Simulation summary

GaAl2As3 (space group P3m1) (+1.2% biaxial strain in the (0001) plane) was studied in PBE, where its E(ε) − E(0) equals 3.093 meV atom⁻¹ and its average in-plane stress (tensile positive) equals 1.726 GPa. Y4AgHg2In (space group R-3m) (+3.38% shear strain between [0001] and [11-20]) was studied in PET-OMat-S (machine-learned potential), where its E(ε) − E(0) equals 1.802 meV atom⁻¹ and its shear stress equals 0.668 GPa. Within SevenNet-l3i5 (machine-learned potential), ordered Hf₀.₄Zr₀.₄Ti₀.₂N (space group R3̄m) (+1% biaxial strain parallel to (0001), zero out-of-plane strain) is found to have an E(ε) − E(0) of 4.110 meV atom⁻¹ and an average in-plane stress (tensile positive) of 5.594 GPa. TiMoN2 (space group P63/mmc) (-2% biaxial strain in the (0001) plane) was studied in PET-OMat-S (machine-learned potential), where its E(ε) − E(0) equals 15.84 meV atom⁻¹ and its average in-plane stress (tensile positive) equals -13.67 GPa.